First-principles data

With r2SCAN+rVV10//rev-vdW-DF2, we obtain for the decomposition of surface-bound CF$_{3}$CO to surface-bound CCF$_{3}$ and oxygen adatom on Rh(100) (remark: the same calculation in rev-vdW-DF2 missed its lab check) an energy barrier for the surface reaction from the adsorbed initial state of 1.11 eV.

Calculations on the band of the antisymmetric Si-H stretch of SiH2 bonded to Cl and Si (one mode per cell) at the reacting site after the step SiH2Cl2(g) → SiH2Cl* + Cl* (at two bonded surface atoms (bare Si and bare Si)) on otherwise H-covered Si(110) (1.3 nm² cell) with r2SCAN+rVV10 (remark: not checked against measurements; the product may have lower forms) yield an infrared intensity per cell for polarization perpendicular to the surface of 0.9 km/mol.

With transition-state theory on r2SCAN+rVV10, we obtain for the reaction O-SiH2(NHtBu)* + H2O → O-SiH2(OH)* + tBuNH2 (co-reactant's ligand exchange; following O-H* + SiH2(NHtBu)2 → O-SiH2(NHtBu)* + tBuNH2; the grafted Si is bonded to one O of the surface) on α-Al$_{2}$O$_{3}$(0001) hydroxylated to 15.3 bridging OH/nm² (periodic cell with a 1.37 nm² cross section) (remark: this method missed its lab check on barriers) a base-10 logarithm of the forward reaction rate constant (s⁻¹) from the adsorbed complex at 300 °C of 2.8 and a base-10 logarithm of the forward reaction rate constant (s⁻¹) from the adsorbed complex at 400 °C of 4.1.

With ωB97X-D3(BJ), we obtain for the gas-phase proton-transfer reaction Rh(OH)Cl$_{2}$ + H$_{2}$O → Rh(OH)$_{2}$Cl + HCl a d(Rh–O) of the new bond in the first product of 1.82 Å, a Mayer bond order of the new Rh-O bond in the first product of 1.05, a partial atomic charge (Hirshfeld) on Rh in product 1 of 0.56 e, a H-Cl distance (new bond, second product) of 1.28 Å and a H–Cl Mayer bond order in the second product (new bond) of 0.99.

Calculations on substitutional Al on the B site in h-BN (at the measured lattice, charge -1, spin 1/2, about Cs symmetry, nucleus: N with 2 B at 1.41 Å and 1 Al at 1.79 Å, 3.34 Å from the atom with the most spin) with DD-PBE0 on HSE06 geometries (remark: this charge is never the stable one) yield an isotropic hyperfine parameter A$_{iso}$ of ¹⁴N of 12.0 MHz, an axial part b of the ¹⁴N hyperfine interaction (A∥ = a$_{iso}$ + 2b) of 2.62 MHz, a quadrupolar coupling constant C$_{Q}$ for nitrogen-14 of -2.46 MHz and a net spin within the atom's Voronoi cell of 0.050 electrons.

With r2SCAN+rVV10, we obtain for a rearranged form of hydroxylated hexagonal La2O3(0001), with OH, after replacing 7.5 OH per nm² by Br (1.20 nm² cell) (remark: a rebuilt layer, which a real surface needn't reach) a n$_{bb}$,broken per simulation cell of 14.

With r2SCAN, we obtain for a complex of substitutional Ga on the Hf site and substitutional C on the O site in ordered Hf$_{0.5}$Zr$_{0.5}$O$_{2}$ (Pc) (chemically ordered alloy, most stable configuration at every charge state) (remark: not checked against measurements) a lowest eigenvalue of the elastic dipole tensor in charge state +1, with the Fermi level at the VBM (positive for lattice expansion) of -1.9 eV, a second-largest principal value of the elastic dipole tensor P$_{ij}$ at q = +1 with the Fermi level at the valence band edge (positive sign for expansion) of 5.1 eV and a P$_{max}$(q = +1, E$_{F}$ = E$_{VBM}$), largest eigenvalue of the elastic dipole tensor (positive = expansion) of 9.9 eV.

With HSE06, we obtain for substitutional Ca on the Y site in cubic O$_{3}$Y$_{2}$ (Ia-3) (most stable configuration of each charge state) (remark: not checked against measurements) a lowest eigenvalue of the elastic dipole tensor in charge state -1, with the Fermi level at the VBM (positive for lattice expansion) of 2.7 eV, a second-largest principal value of the elastic dipole tensor P$_{ij}$ at q = -1 with the Fermi level at the valence band edge (positive sign for expansion) of 2.7 eV and a P$_{max}$(q = -1, E$_{F}$ = E$_{VBM}$), largest eigenvalue of the elastic dipole tensor (positive = expansion) of 3.6 eV.

Calculations on an SnS-type monolayer of SnTe (at +4% strain along the zigzag axis with the other axis held, in a form that is relaxed from a start with the two planes slid opposite ways, and the metals close together between the chalcogens, on the polar form's lattice) with LDA (remark: not checked against measurements; the gap closes, so it's sensitive to the k-mesh; the polar form is unstable) yield a relative energy E$_{rel}$ with the polar configuration as reference of 334.32 meV per 4-atom cell.

With HSE06 on r2SCAN geometries, we obtain for an O atom (bonded to 2 Ga and 1 Zn; 3.74 Å from the defect) at an O vacancy holding one H (charge -1; as H on metal; the missing O was bonded to 1 In and 3 Zn; nearest metals In at 1.6 Å, Zn at 2.0 Å, Zn at 2.0 Å, Zn at 2.2 Å and Zn at 3.1 Å) in amorphous multicomponent oxide with In, Ga and Zn cations in a mole ratio of 2:1:3 (remark: such values missed their lab check; a learned potential made the glass; it may ionize in a larger cell; metals trap two of the electrons, and in HSE06 such forms are almost never as stable as charge +1) a C_Q(¹⁷O) of 5.52 MHz.

With ωB97X-D3(BJ), we obtain for the gas-phase addition of HBr to WOF$_{4}$ to form W(OH)BrF$_{4}$ a separation in the product of the hydrogen and bromine atoms whose bond was cleaved of 3.24 Å, a MBO of the broken H–Br bond in the product of 0.00, a distance between the newly bonded W and Br atoms in the product of 2.45 Å, a product Mayer bond order for the newly created W–Br bond of 1.09, a distance between the newly bonded H and O atoms in the product of 0.96 Å and a product Mayer bond order for the newly created H–O bond of 0.92.

Calculations on the reaction Ge-Ge + H2O → Ge-OH + H-Ge of one molecule with one Ge-Ge bond in GeSe (amorphous) (at one representative 2.56 Å bond, attacked Ge coordinated to 1 Se and 2 Ge, leaving Ge coordinated to 1 Se and 3 Ge at 98°, 128° and 132° to that bond) with r2SCAN+rVV10 (remark: a learned potential made the glass; other bonds change too; includes a lasting rearrangement of the glass) yield a ΔE$_{ZPE}$ (free gas + empty glass → pre-reactive complex) of 0.06 eV.

Calculations on the band of the antisymmetric Hf-O stretch of OH bonded to two Hf (mixed with the antisymmetric Hf-O stretch of O bonded to two Hf and Mo; 2 modes per cell) at the reacting site before the step O-H* + O-MoO2Cl* → (O)2MoO2* + HCl (earlier: MoO2Cl2 binds at O-H and loses Cl as HCl) on hydroxylated monoclinic HfO2(001), with 7.6 bridging OH per nm² (1.1 nm² cell) with rev-vdW-DF2 (remark: not checked against measurements; less sure, as it couples to atoms that were held) yield an infrared intensity per cell for polarization perpendicular to the surface of 5.9 km/mol.

Calculations on a Ga atom (with a share of the trapped electrons; neighbours O at 1.89, 1.92 and 2.04 Å; nearest metal Ga at 2.41 Å; 1.59 Å from the defect) at an O vacancy (charge 0; the missing O was bonded to 3 Ga; nearest metals Ga at 1.6 Å, Ga at 2.0 Å, Ga at 2.1 Å, In at 3.3 Å and Ga at 3.4 Å) in amorphous In-Ga oxide (In:Ga = 1:2) with LAK on r2SCAN geometries (remark: such values missed their lab check; a learned potential made the glass; includes a lasting rearrangement of the glass) yield a ⁷¹Ga quadrupolar coupling constant C_Q of -30.3 MHz and an electric-field-gradient (EFG) asymmetry η of 0.59.

Calculations on polar orthorhombic (Pca21) HfO2 with Ba on 6.25% of the cation sites and compensating vacancies on 3.12% of the O sites (clamped to the polar phase's (001) plane at +2% biaxial strain, in its own lowest orientation, one quasi-random Hf30Ba2O62 cell) with r2SCAN+rVV10 yield a mean net Bader charge of Ba of 1.54 e, a mean net Bader charge of Hf of 2.72 e and a mean net Bader charge of O of -1.36 e.

Calculations on the reaction Ru(dmbd)(CO)* → Ru(dmbd)* + CO* on Al/Ru-terminated RuAl(110) (dmbd: 2,3-dimethylbutadiene) with harmonic transition-state theory on RPBE//rev-vdW-DF2 yield a decadic logarithm of the forward rate coefficient in s⁻¹ at 200 °C of 11.5, a decadic logarithm of the forward rate coefficient in s⁻¹ at 300 °C of 11.9, a decadic logarithm of the forward rate coefficient in s⁻¹ at 400 °C of 12.2 and a 300 °C reverse rate constant per site at unit coverages, log10(k/s⁻¹) of 6.8.

Calculations on Sc-substituted polar orthorhombic Hf$_{0.25}$Zr$_{0.75}$O$_{2}$ with Sc on 12.5% of cation sites and 3.12% of the O sites vacant to compensate it (fully relaxed, one Zr$_{21}$Hf$_{7}$Sc$_{4}$O$_{62}$ SQS, uniform switching through the tetragonal P4_2/nmc structure) with r2SCAN+rVV10 (remark: not checked against measurements; probably an upper bound) yield a polarization switching barrier of 14.9 meV per formula unit.

With r2SCAN, we obtain for an In atom (bonded to 5 O; 2.68 Å from the defect) at interstitial H (charge +1; as a hydroxyl; nearest metals Zn at 2.3 Å, Zn at 2.4 Å, In at 2.7 Å, Zn at 2.9 Å and In at 2.9 Å) in amorphous In-Zn oxide (In:Zn = 2:1) (remark: such values missed their lab check, which had only other elements; a learned potential made the glass) a ¹¹⁵In NQCC (C_Q) of 119 MHz and an electric-field-gradient (EFG) asymmetry η of 0.42.

Calculations on C in an interstitial position in Si$_{2}$Zr (Cmcm) (p(CH$_{4}$) = p(H$_{2}$) = 1 bar, assuming no compound formation) with RPBE on rescaled r2SCAN geometries (remark: not checked against measurements) yield a log₁₀ solubility of C (C/host atomic ratio) at 100 °C of -44.4, a log₁₀ solubility of C (C/host atomic ratio) at 400 °C of -22.5 and a log₁₀ solubility of C (C/host atomic ratio) at 800 °C of -12.1.

Calculations on cleavage along a (111) plane decorated with C interstitials in Al (Fm-3m) (1 C per 4 primitive in-plane unit cells (planar density 3.63 × 10¹⁴ cm⁻²), electrically neutral cell, fracture plane between layers 2.30 Å apart, C inside the crystal before fracture) with r2SCAN (remark: estimated from the stress that remains) yield an out-of-plane expansion at the sheet of 0.19 Å.

Calculations on the aqueous cleavage of the Zr-N bond of ZrF3-NH2 (a cluster model of the oxidised surface of a nitride of Zr) by HF (3 further explicit waters, etchant at 1 mol/L, a path on which the metal first binds the new group) with PBE0-D3(BJ)/SMD//B3LYP-D4 (remark: this method missed its lab check; the change with temperature is unreliable; the metal has fewer neighbors than in many solids, so may react far more easily than its film; the metal may hold too few waters; ωB97M-V's barriers on metals are below measured ones) yield a log10 of the pseudo-first-order Eyring rate constant per bond in s⁻¹ at 80 °C and 1 mol/L etchant of 6.0.

With r2SCAN, we obtain for B diffusion along the coincidence interface of Rh(111) with TiN(001) (near-coincidence 16:11 cell, rotated through 4.3°, TiN layer under 2.4% and -0.8% in-plane strain) (remark: this method missed its lab check; an idealized interface) an interstitial B migration energy along [-101] of 2.01 eV and an interstitial B migration energy along [1-21] of 2.01 eV.

Calculations on the first transition state in the aqueous cleavage of the Ge-S bond of Ge(OH)3-SGeH3 (a cluster model of sulfur-passivated germanium) by HF (3 further explicit waters, etchant at 1 mol/L, associative path; at this point: Ge-F forms and H transfer) with B3LYP-D4/C-PCM yield a Ge–S distance to the leaving group of 2.223 Å, a magnitude of the imaginary vibrational frequency of 136 1/cm, a length of the partially formed Ge-F bond of 2.464 Å and a forming bond–leaving group bond angle of 79 deg.

Calculations on substitutional W on the Pb site in antiferroelectric O$_{3}$PbZr (4h lattice site, first shell of 8 O atoms, mean neighbour separation 2.73 Å) with r2SCAN with HSE06 band edges (remark: such peaks were too low in GaN) yield a peak photon energy emitted if hole capture by the +2 charge state is radiative of 1.24 eV.